Simulation summary

SnHgSTe in R3m / PET-OMAD-S (machine-learned potential) / elastic stiffness coefficient c11 52.72 GPa / elastic stiffness coefficient c12 27.16 GPa / elastic stiffness coefficient c13 9.83 GPa / elastic stiffness coefficient c33 28.38 GPa / elastic stiffness coefficient c44 -16.50 GPa
3C-SiC / PET-OMat-S (machine-learned potential) (remark: doubtful: it includes the strain energy of another functional's geometry) / formation enthalpy -0.27 eV per atom [measured: formation enthalpy = -65.3 kJ/mol (β, cubic, 298 K)]